Computed values

* amorphous InGaZnO4 of low density (5.53 g/cm³), O atom (bonded to 3 In at 2.03 to 2.09 Å), defect-free, quenched sample 8: r2SCAN with semicore states (remark: such values missed their lab check; a learned potential made the glass) C_Q(¹⁷O) 4.47 MHz